CsHS [P21/m, No. 11]; hybrid DFT (HSE06); calculated band gap E_g: 4.24 eV
Sr-Au-Zn compound SrAuZn3 [Fmm2, No. 42]; vdW-DF; calculated band gap E_g: 0.00 eV
Ta4CP [C2/m]; DFT (PBEsol); calculated band gap E_g: 0.00 eV
yttrium vanadium nitride (YVN2) [R-3m, No. 166], using the YTaN2 cell parameters; PBEsol+DMFT; calculated band gap E_g: 0.00 eV
ordered BaHf0.5Zr0.5O3 [P4/mmm, No. 123], (001) in-plane biaxial strain of -0.8%; DD-RSH-CAM; calculated band gap E_g: 5.93 eV
Hf-Nb-Ru-Cu compound HfNbRuCu [Pmmm, No. 47]; hybrid DFT (HSE06); calculated band gap E_g: 0.00 eV
titanium sulfide (TiS) [P-6m2, No. 187], +2.25% [1-100]/[0001] shear strain; PBEsol+DMFT; calculated band gap E_g: 0.00 eV
silver silicide (Ag2Si) [R-3m, No. 166]; DFT (r2SCAN); calculated band gap E_g: 0.00 eV